crystal, system, method, remark, result
clean (110) surface of tantalum, "reaction SiMe3(NMe2) → C5H14NSi* + H* (by C-H scission; SiMe3(NMe2) = (dimethylamino)trimethylsilane), 1.23 nm² cell, gas at 10 Pa", transition-state theory on optB88-vdW//r2SCAN+rVV10, r2SCAN+rVV10 missed its lab check on sticking probabilities, "log10 of the net rate per site in s⁻¹, ignoring competing reactions (150 °C) 3.9; log10 of the net rate per site in s⁻¹, ignoring competing reactions (250 °C) 2.8; log10 of the net rate per site in s⁻¹, ignoring competing reactions (350 °C) 1.9; log10 of the net rate per site in s⁻¹, ignoring competing reactions (450 °C) 1.3"
"Si(110), with one H on each top Si atom", "reaction MoCl5 → MoCl4* + Cl* (opening one of the surface's Si-Si bonds), 1.25 nm² cell", r2SCAN+rVV10, not checked against measurements; other bonds change too, reaction energy (from the separated reactants to the adsorbed products) 0.09 eV
bare (100) face of TiN, "tricarbonyl(trimethylenemethane)ruthenium adsorbed on a full inhibitor layer of (dimethylamino)dimethyl(octyl)silane (bound by SiMe2(nOct)(NMe2) → SiC12H28N* + ½ H2; 1.1 per nm²), 1.78 nm² cell", transition-state theory on optB88-vdW//r2SCAN+rVV10, not checked against measurements; with estimated vibrations, log10 of the rate constant of molecular desorption in s⁻¹ (150 °C) 10.8; log10 of the rate constant of molecular desorption in s⁻¹ (250 °C) 12.1; log10 of the rate constant of molecular desorption in s⁻¹ (350 °C) 13.0
bare Ru(0001), "reaction Ru(tmm)(CO)3 → Ru(tmm)(CO)3* (between the inhibitors; Ru(tmm)(CO)3 = tricarbonyl(trimethylenemethane)ruthenium) at a full inhibitor layer of (3-aminopropyl)triethoxysilane (bound by APTES → SiC9H22NO3* + ½ H2; 1.3 per nm²), 1.57 nm² cell", optB88-vdW//r2SCAN+rVV10, not checked against measurements, reaction energy (from the separated reactants to the adsorbed products) -2.17 eV